Simulation summary

Q: What does r2SCAN+U give for FeAsO4 (iron(III) arsenate) [P-1]?
A: The net spin moment is 0.00 μB per atom.

Q: What does r2SCAN+rVV10 give for NaO12Sr9Tl5 [P31m]?
A: The net spin moment is 0.00 μB per atom.

Task: estimate the r2SCAN result for CoGaNd [Pnma] (remark: 4f moments left out).
Answer: net spin moment 0.00 μB per atom

Task: estimate the r2SCAN+rVV10 result for KBa6MgBi3Te3 [R3].
Answer: net spin moment 0.00 μB per atom

Task: estimate the r2SCAN result for MoNTa [P4/nmm].
Answer: net spin moment 0.00 μB per atom

Task: estimate the r2SCAN+rVV10 result for Mg10Al3O4(NH)2(CN2)8F [R3m].
Answer: net spin moment 0.00 μB per atom

Task: estimate the r2SCAN result for InO10Tl3Zr2 [P-1].
Answer: net spin moment 0.00 μB per atom

Task: estimate the r2SCAN result for Ge6RhY2 [Cmce].
Answer: net spin moment 0.00 μB per atom

Task: estimate the r2SCAN result for Ir4Sn6Sr [I-42m].
Answer: net spin moment 0.00 μB per atom

Task: estimate the r2SCAN+rVV10 result for Cu2CdSnTe4 [I-42m].
Answer: net spin moment 0.00 μB per atom

Task: estimate the r2SCAN result for MnCo5Pt4 [C2/m].
Answer: net spin moment 1.52 μB per atom

Task: estimate the r2SCAN+rVV10 result for N8Sr3 [P4/mmm].
Answer: net spin moment 0.00 μB per atom

Task: estimate the r2SCAN+rVV10 result for NaOH (caustic soda) [P2_1/c].
Answer: net spin moment 0.00 μB per atom

Q: What does r2SCAN+rVV10 give for Zn9In14Te6Se24 [C2]?
A: The net spin moment is 0.00 μB per atom.

Task: estimate the r2SCAN+rVV10 result for AlCuMg2Te4 [I-42m].
Answer: net spin moment 0.00 μB per atom

Q: What does optB86b-vdW give for HO4SeY3 [C2]?
A: The net spin moment is 0.00 μB per atom.

Q: What does r2SCAN give for Al3Cu2PdRhZn [P4mm]?
A: The net spin moment is 0.02 μB per atom.

Task: estimate the r2SCAN result for AsNaS2 [C2/c].
Answer: net spin moment 0.00 μB per atom

Q: What does HSE06 give for AgF6GeNa [P-31c]?
A: The net spin moment is 0.00 μB per atom.

Q: What does r2SCAN+rVV10 give for Cs2Sb2Si [Ibam]?
A: The net spin moment is 0.00 μB per atom.

Q: What does r2SCAN give for RbW2O6 [Pmma]?
A: The net spin moment is 0.00 μB per atom.

Task: estimate the r2SCAN result for AlO6Sc3 [R-3].
Answer: net spin moment 0.00 μB per atom

Task: estimate the r2SCAN result for MgSiSr [P4/nmm].
Answer: net spin moment 0.00 μB per atom

Task: estimate the r2SCAN result for ZrRhAs [P63mc].
Answer: net spin moment 0.00 μB per atom

Q: What does r2SCAN give for Ba4KS4Si [Pban]?
A: The net spin moment is 0.00 μB per atom.

Task: estimate the r2SCAN result for KN4Ti3 [P6_3/mmc].
Answer: net spin moment 0.00 μB per atom

Task: estimate the r2SCAN result for HfSi (hafnium monosilicide) [I4/mmm].
Answer: net spin moment 0.00 μB per atom

Q: What does r2SCAN+rVV10 give for Al2LiSbTe2 [I-4m2]?
A: The net spin moment is 0.00 μB per atom.

Task: estimate the r2SCAN+U result for Ca4Ni3FeO8 [R-3m].
Answer: net spin moment 0.00 μB per atom

Q: What does r2SCAN give for Mg5N8Tc2 [P1]?
A: The net spin moment is 0.00 μB per atom.

Task: estimate the r2SCAN result for Hf2RbScSe6 [P-31m].
Answer: net spin moment 0.00 μB per atom

Task: estimate the r2SCAN result for Pt7W [Fm-3m].
Answer: net spin moment 0.00 μB per atom